First-principles data

1. rutile phase of TiO2, (001) film, 50% of the mismatch with WO2 accommodated elastically, space group I-4: DD-PBE0 on r2SCAN+rVV10 geometries (remark: not checked against measurements) calculated band gap 3.30 eV
2. 6-atom titanium cluster on an unsupported MoS2 monolayer with one out of 16 upper-layer S atoms missing, lowest-energy structure found, unreacted with the surface: GGA-PBEsol (remark: the same calculation in r2SCAN+rVV10 missed its lab check; rests on an intact structure that is metastable against reacting with the surface; the flat form isn't level) energy per atom relative to the bulk metal 1.00 eV, binding energy per atom against free atoms (positive if bound) 4.83 eV
3. aminated monoclinic HfO2(001) with bridging NH2 and OH densities of 3.8 and 3.8 nm⁻², etch step *Hf + *NH2 + HI(g) → *Hf-I + NH3(g) (HI turning NH2 into NH3), surface unit cell of 1.06 nm²: rev-vdW-DF2//r2SCAN+rVV10 (remark: not checked against measurements; a better way to the gas may need less; no saddle was found; the surface is metastable, as it has a lower form) overall barrier (largest rise from any state to a later one, desorption included) 1.03 eV
4. gas-phase dissociation Zr(tBu)Cl3 → ZrCl3 + tBu: ωB97M-V//ωB97X-D3(BJ) (remark: not checked against measurements) bond dissociation energy at 0 K 2.61 eV
5. amorphous In-Zn oxide (In:Zn = 1:5), In atom (bonded to 5 O at 2.06 to 2.30 Å), defect-free, quenched sample 1: r2SCAN with semicore states (remark: such values missed their lab check, which had only other elements; a learned potential made the glass) quadrupole coupling C_Q of ¹¹⁵In -244 MHz
6. adsorbed Ta(CO) on ε-TaN(10-11) (N termination): rev-vdW-DF2 shortest bond from adsorbate Ta to surface N 1.97 Å, shortest bond from adsorbate Ta to surface Ta 2.86 Å, shortest bond from adsorbate C to surface Ta 2.24 Å, shortest bond from adsorbate O to surface Ta 2.16 Å, Ta-C bond length within the adsorbate 1.97 Å, C-O bond length within the adsorbate 1.34 Å
7. a shorted capacitor of tetragonal (P4mm) BaTiO3 (001) between Pt(001) electrodes, 21 cation planes thick, ending in TiO2, fcc Pt strained to fit the film, abrupt single-domain model: r2SCAN+rVV10 (remark: not checked against measurements; carriers spilled into the film in r2SCAN+rVV10, so barriers and fields reflect a pinned band edge, not the interface) out-of-plane zero-field polarization of the structure in the film's middle 28.4 μC/cm², electric displacement field in the film's middle 27.7 μC/cm²
8. the gas-phase dissociative electron attachment e⁻ + Ta(NtBu)(NEt2)3 → Ta(NEt2)3⁻ + NtBu: r2SCAN-D4//ωB97X-D3(BJ) (remark: not checked against measurements; the double hybrid and the other functionals disagree) thermochemical threshold energy at 0 K 6.15 eV
9. excess oxygen atom in a-Ta4N5, in one cell, at the highest saddle of the easiest endless path, with nearby atoms Ta 1.99, Ta 2.04, Ta 2.18, Ta 2.34 Å away, without zero-point energy: PBEsol on rescaled r2SCAN geometries (remark: not checked against measurements; a most stable site has a host atom moved to another place, and a lower one may have been missed; a lower path may have been missed; for H in metallic glasses such barriers are mostly above the measured ones; a learned potential made the glass) activation energy of diffusion 3.86 eV
10. the gas-phase dissociation V(OMe)4⁺ → V(OMe)3 + OCH3⁺ (rearranged): ωB97M-V//ωB97X-D3(BJ) (remark: not checked against measurements) dissociation energy at 0 K 3.45 eV
11. oxidation of the Ge–Si linkage in the SiGe model compound Ge(SiH3)2F–SiH3 with AcOOH in H2O, stepwise oxidation mechanism, 3 additional explicit waters, etchant concentration 1 mol/L: PBE0-D3(BJ)/SMD//B3LYP-D4 (remark: this method missed its lab check) Gibbs energy of the reactant complex relative to the separated reactants (25 °C) 25.4 kJ/mol, Gibbs energy of the first transition state relative to the separated reactants (Si-O forms and H transfer, 25 °C) 69.2 kJ/mol, Gibbs energy of the intermediate relative to the separated reactants (with the bond whole, 25 °C) 68.3 kJ/mol, Gibbs energy of the second transition state relative to the separated reactants (Ge-O forms, Ge-Si breaks, O-O breaks and H transfer, 25 °C) 72.5 kJ/mol, Gibbs energy of the product complex relative to the separated reactants (25 °C) -404.8 kJ/mol
12. gas-phase dissociative ionization e⁻ + ZnMe(OPh) → Zn(OPh)⁺ + CH3 + 2 e⁻: B2GP-PLYP-D3(BJ)//ωB97X-D3(BJ) (remark: not checked against measurements; a ground state's spin is unsure) thermochemical threshold energy at 0 K 10.79 eV